## Rh2NiInB (P4/mmm), neutral In vacancy, 30-atom cell
DFT (LDA) results
electronic DOS in a window of about ±0.4 eV centered on the Fermi energy: 0.739 states/eV per atom

## SnSi$_{15}$ (P3m1), neutral vacant Si site (site 9 of 15), calculated in a cell of 64 atoms
DFT-r2SCAN results
electronic DOS in a window of about ±0.4 eV centered on the Fermi energy: 0.088 states/eV per atom

## Ir$_{3}$Rh$_{2}$ (I4/mmm), neutral vacant Ir site (next to 8 Ir and 4 Rh), calculated in a cell of 25 atoms
optB88-vdW results
electronic DOS in a window of about ±0.4 eV centered on the Fermi energy: 1.128 states/eV per atom

## CaCuPtGe2 (I-4m2), Hf substituting for Ca, 1 in 5
r²SCAN+D3(BJ)-ATM results
electronic DOS in a window of about ±0.4 eV centered on the Fermi energy: 0.403 states/eV per atom

## HfNbO₄ (No. 113), point defect N_O (next to 2 Hf and 1 Nb), substitution level 1/16
DFT-PBEsol results
electronic DOS in a window of about ±0.4 eV centered on the Fermi energy: 0.483 states/eV per atom

## TaSi$_{6}$C$_{7}$ (R3m)
DFT-PBEsol results
remark: doubtful: the average over energy may be far from the value at the Fermi level itself, and can even change the other way
electronic DOS in a window of about ±0.4 eV centered on the Fermi energy: 0.159 states/eV per atom

## HfSi$_{2}$ (C2/c), Zn substitutional on Hf, site fraction 1/10
DFT-HSE06 results
electronic DOS in a window of about ±0.4 eV centered on the Fermi energy: 0.175 states/eV per atom

## L12 TiRh$_{3}$, Re substitutional on Ti, 25% Re substitution
mTASK results
electronic DOS in a window of about ±0.4 eV centered on the Fermi energy: 0.560 states/eV per atom

## MgY$_{2}$CoC (P4/mmm), Mn substitutional on Co, site fraction 1/6
DFT-PBEsol results
electronic DOS in a window of about ±0.4 eV centered on the Fermi energy: 0.567 states/eV per atom

## V3WMn4 (Pmmm), neutral Mn-on-V antisite (14-fold site), 32-atom cell
optB88-vdW results
electronic DOS in a window of about ±0.4 eV centered on the Fermi energy: 0.693 states/eV per atom
degree of spin polarisation around E$_{F}$: 10.17 %
net spin magnetisation per cell: 3.416 μB
highest spin moment of any atom: 2.688 μB

## WC-type ZrTe, Pb substitutional on Zr, site fraction 1/18
r²SCAN+SOC results
electronic DOS in a window of about ±0.4 eV centered on the Fermi energy: 0.320 states/eV per atom

## Ag$_{6}$InAl (R$\bar{3}$), neutral vacant In site, calculated in a cell of 32 atoms
HISS results
electronic DOS in a window of about ±0.4 eV centered on the Fermi energy: 0.255 states/eV per atom

## La4Y4BiSb3 (I4mm)
r²SCAN+D3(BJ)+SOC results
electronic DOS in a window of about ±0.4 eV centered on the Fermi energy: 0.900 states/eV per atom
enthalpy of mixing ΔH$_{mix}$ from the P4/nmm end members LaYBi and LaYSb: 0.913 meV/atom

## V$_{2}$Nb$_{2}$C$_{3}$Si (P3m1), Ti substitutional on vanadium (site 3 of 4), 25% Ti substitution
DFT-PBEsol results
electronic DOS in a window of about ±0.4 eV centered on the Fermi energy: 0.478 states/eV per atom

## Y$_{3}$InN$_{2}$ (P6$_{3}$/mmc), neutral antisite Y on the In sublattice, calculated in a cell of 36 atoms
TASK results
electronic DOS in a window of about ±0.4 eV centered on the Fermi energy: 0.411 states/eV per atom

## Pd$_{6}$Cu$_{2}$B (Fm$\bar{3}$m)
DFT-PBEsol results
remark: doubtful
electronic DOS in a window of about ±0.4 eV centered on the Fermi energy: 0.641 states/eV per atom